DFT results

Within r2SCAN meta-GGA, MnFe3 (No. 123) is found to have a volume of 12.2 Å³/atom.

Experiment gives RhAs (Pnma) a density of 9.72 g/cm³ (cherepanovite, natural mineral with minor Ru, Pt, Ni, calculated from X-ray cell). Within GGA-PBE, MnP-type RhAs is found to have a density of 9.27 g/cm³, an energy above competing phases of 6 meV/atom, a cohesive energy of 4.82 eV/atom and a states at Fermi level of 0.51 per eV per atom.

TlYTe2 (No. 194) was studied in r²SCAN+rVV10, where its formation energy equals -1.24 eV/atom.

Within r2SCAN meta-GGA, Na2AuBi (No. 216) is found to have a formation energy of -0.37 eV/atom.

Within r2SCAN meta-GGA, CoNiB (No. 127) is found to have a density of 8.28 g/cm³ and a states at Fermi level of 0.46 per eV per atom.

NiSi2P3 (No. 44) was studied in r2SCAN meta-GGA, where its magnetic moment equals 0.00 μB/atom.

Within r2SCAN meta-GGA, TlRa2PaO6 (R-3) is found to have a magnetic moment of 0.00 μB/atom.

Within HSE06 hybrid DFT, AlBO3 (No. 15) is found to have a calculated least direct gap of 8.84 eV.

RbKSiF6 (No. 186) was studied in DD-r²SCANH with spin-orbit coupling, where its excess of the least direct gap over the band gap by DD-r2SCANH equals 0.00 eV.

Within GGA-PBE, Sc2Zr3Si3 (No. 193) is found to have a formation energy of -0.80 eV/atom.

Ag5Cu3S4 (No. 25) was studied in r²SCANh, where its calculated band gap equals 1.10 eV.

CsBeF3 (Pnma) was studied in r²SCAN+rVV10, where its density equals 3.78 g/cm³, its energy above competing phases equals 5 meV/atom and its cohesive energy equals 4.88 eV/atom.

Within r2SCAN meta-GGA, Dy4Te3S4 (C2/m) is found to have a density of 6.32 g/cm³.

Within r2SCAN meta-GGA, Pb6Cu2Sn2Se9 (No. 12) is found to have a volume of 27.3 Å³/atom.

Within r2SCAN meta-GGA, Cu5Co3O8 (No. 166) is found to have a density of 6.47 g/cm³, an energy above competing phases of 32 meV/atom and a cohesive energy of 4.52 eV/atom.

AgMnPdF5 (No. 6) was studied in r²SCAN+U, where its formation energy equals -1.87 eV/atom.